When a neutral vacant Si site (site 1 of 2) in orthorhombic TiSi3C4 (Amm2) (64-site supercell) is calculated with HSE06, the calculated gap between the highest occupied and lowest unoccupied levels is 0.791 eV, the total spin moment per cell is 0.000 μB and the largest local magnetic moment (spin contribution) is 0.317 μB.
When a neutral C interstitial in monoclinic RbC3O3 (C2/m) (28-site supercell) is calculated with HSE06, the calculated gap between the highest occupied and lowest unoccupied levels is 0.910 eV.
When a neutral vacant O site (4-fold site) in monoclinic Sr2ZrTiO6 (C2/m) (30-site supercell) is calculated with DD-r2SCANH, the calculated gap between the highest occupied and lowest unoccupied levels is 0.000 eV, the total spin moment per cell is 2 μB and the largest local magnetic moment (spin contribution) is 0.327 μB.
We ran r2SCAN on substitutional Co on the Pd site in tetragonal BaCa3Pd (I4mm) (substituted fraction x = 1/5) and found that its calculated gap between the highest occupied and lowest unoccupied levels is 0.000 eV.
We ran BLYP on a neutral Si vacancy (site 5 of 6) in Sn2Ge2Si3 (P1) (28-atom cell) and found that its calculated gap between the highest occupied and lowest unoccupied levels is 0.000 eV.
When a neutral P-on-As antisite defect in monoclinic La6P3As2Bi (C2/m) (36-site supercell) is calculated with HSE06, the calculated gap between the highest occupied and lowest unoccupied levels is 0.000 eV.
We ran HSE06 on substitutional Sn on the In site in tetragonal InAlBi2 (I-42d) (substituted fraction x = 1/8) and found that its calculated gap between the highest occupied and lowest unoccupied levels is 0.000 eV.
When substitutional Bi on the Ge site (next to 6 Se) in trigonal SnGeSSe3 (P3m1) (substituted fraction x = 1/6) is calculated with PBEsol+D3(BJ), the calculated gap between the highest occupied and lowest unoccupied levels is 0.000 eV.
When substitutional Sn on the Bi site in tetragonal Bi2MoO6 (P42/mnm) (dopant: Sn, 25%) is calculated with HSE06, the calculated gap between the highest occupied and lowest unoccupied levels is 0.000 eV.
When rock-salt NdP is calculated with HSE06, the calculated gap between the highest occupied and lowest unoccupied levels is 0.000 eV.
When substitutional Ga on the Hg site (4-fold site) in triclinic Cs2H2Hg3OI8 (P1) (substituted fraction x = 1/6) is calculated with HSE06, the calculated gap between the highest occupied and lowest unoccupied levels is 0.000 eV.
When a neutral Cu-on-Li antisite in Li2Cu2TeO6 (C2/m) (33-atom cell) is calculated with RS-DDH, the calculated gap between the highest occupied and lowest unoccupied levels is 1.137 eV, the total spin moment per cell is 0.000 μB and the largest local magnetic moment (spin contribution) is 0.711 μB.
When Sn substituting for Si (site 5 of 8) in Ge3Si8C (P3m1) (1 in 32) is calculated with LDA, the calculated gap between the highest occupied and lowest unoccupied levels is 0.000 eV.
We ran HSE06 on substitutional Pb on the Pd site in cubic PdSe2 (Pa-3) (dopant: Pb, 25%) and found that its calculated gap between the highest occupied and lowest unoccupied levels is 0.000 eV.
When substitutional Se on the P site in orthorhombic Ga4PAs2Sb (Amm2) (substituted fraction x = 1/4) is calculated with HSE06, the calculated gap between the highest occupied and lowest unoccupied levels is 0.000 eV and the calculated widest gap in the density of states around EF is 0.244 eV.
We ran r2SCAN on substitutional P on the O site (site 2 of 3) in trigonal Pb3Hf2SnO9 (P3m1) (substituted fraction x = 1/18) and found that its calculated gap between the highest occupied and lowest unoccupied levels is 0.000 eV.